Simulation summary

Within r2SCAN, a neutral La monovacancy ($\mathrm{V_{La}}$) in alpha-ThSi2-type LaGe$_{2}$ [I4$_{1}$/amd, tetragonal] (La-rich regime) is found to have an E$_{f}$ (unrelaxed) of 4.03 eV.

Within r2SCAN, a neutral Si monovacancy ($\mathrm{V_{Si}}$) in cubic Cu3 Si1 [Pm-3m, cubic] (Si-rich regime) is found to have an E$_{f}$ (unrelaxed) of 0.88 eV and a change in net magnetisation of 0.0 μ_B.

Within r2SCAN, a neutral Co monovacancy ($\mathrm{V_{Co}}$) in tetragonal ordered CoGa$_{0.5}$Al$_{0.5}$ [P4/mmm, tetragonal] (Co-rich regime) is found to have an E$_{f}$ (unrelaxed) of 0.91 eV and a change in net magnetisation of 2 μ_B.

A neutral V vacancy in monoclinic InVO4 [C2/m] (site 4i at 0.27 0 0.91, V-rich) was studied in r2SCAN, where its E$_{f}$ (unrelaxed) equals 16.84 eV and its change in net magnetisation equals 1 μ_B.

Within r2SCAN, a neutral Ni monovacancy ($\mathrm{V_{Ni}}$) in hexagonal Ni5 Sc1 [P6/mmm, hexagonal] (Wyckoff 2c, x = 1/3, y = 2/3, z = 0, Ni-rich growth) is found to have an E$_{f}$ (unrelaxed) of 1.45 eV and a change in net magnetisation of -0.4 μ_B.

A neutral Ru vacancy in Ho2RuB6 [Pbam] (Ru-rich) was studied in r2SCAN, where its E$_{f}$ (unrelaxed) equals 3.81 eV and its net magnetic moment change without the 4f contribution equals 0.0 μ_B.

A neutral Ni monovacancy ($\mathrm{V_{Ni}}$) in tetragonal Ni1 Pd2 Pt2 [I4/mmm, tetragonal] (Ni-rich regime) was studied in r2SCAN, where its E$_{f}$ (unrelaxed) equals 1.48 eV and its change in net magnetisation equals -1.2 μ_B.

Within r2SCAN, a neutral Zn monovacancy ($\mathrm{V_{Zn}}$) in rhombohedral Ca2 Cu2 Zn15 [R-3m, rhombohedral] (18f site at (0.29, 0, 0), Zn-rich conditions) is found to have an E$_{f}$ (unrelaxed) of 0.95 eV and a change in net magnetisation of 0.0 μ_B.

A neutral Y monovacancy ($\mathrm{V_{Y}}$) in orthorhombic Ga4 Ni1 Y1 [Cmcm, orthorhombic] (Y-rich regime) was studied in r2SCAN, where its E$_{f}$ (unrelaxed) equals 3.49 eV and its change in net magnetisation equals 0.0 μ_B.

Within r2SCAN, a neutral C monovacancy ($\mathrm{V_{C}}$) in rhombohedral Al1 C1 Fe3 [R-3m, rhombohedral] (C-rich regime) is found to have an E$_{f}$ (unrelaxed) of 1.12 eV and a change in net magnetisation of 0.0 μ_B.

Within r2SCAN, a neutral O vacancy in Ba3CrO6 [Cmc21] (site 8b at 0.16 0.0 0.26, O-rich) is found to have an E$_{f}$ (unrelaxed) of 4.03 eV and a change in net magnetisation of 2 μ_B.

Within r2SCAN+rVV10, a neutral S monovacancy ($\mathrm{V_{S}}$) in trigonal Ag1 P2 S6 Sc1 [P-31c, trigonal] (S-rich regime) is found to have an E$_{f}$ (unrelaxed) of 2.06 eV and a change in net magnetisation of 0.0 μ_B.

Within r2SCAN, a neutral Mg vacancy in MgSiAsP [Cc] (Mg-rich) is found to have an E$_{f}$ (unrelaxed) of 4.16 eV and a change in net magnetisation of 0.0 μ_B.

A neutral Ga monovacancy ($\mathrm{V_{Ga}}$) in 2H β-GaSe (Ga-rich regime) was studied in r2SCAN+rVV10, where its E$_{f}$ (unrelaxed) equals 3.72 eV.

Within r2SCAN, a neutral O monovacancy ($\mathrm{V_{O}}$) in triclinic Mg1 O7 S2 [P-1, triclinic] (O-rich chemical potentials, position 2i, (x, y, z) = (0.16, 0.32, 0.6)) is found to have an E$_{f}$ (unrelaxed) of 3.06 eV and a change in net magnetisation of 0.0 μ_B.

Within r2SCAN, a neutral Ba monovacancy ($\mathrm{V_{Ba}}$) in hexagonal BaAl$_{2}$O$_{4}$ [P6$_{3}$, hexagonal] (Ba-rich growth conditions, 6c site at fractional coordinates (0.01, 0.5, 0.01)) is found to have an E$_{f}$ (unrelaxed) of 11.30 eV and a change in net magnetisation of 2 μ_B.